Computed values

Crystal & System & Theory & Result \\
\hline
lonsdaleite germanium & -1% uniaxial deformation along [1-100] & MACE-MPA-0 (machine-learned potential) & energy relative to the unstrained cell 0.894 meV/atom; uniaxial stress, positive in tension -1.212 GPa \\
zinc blende beryllium telluride & (111)-plane biaxial strain: +1% & TM & energy relative to the unstrained cell 1.954 meV/atom; mean in-plane stress, positive in tension 1.409 GPa \\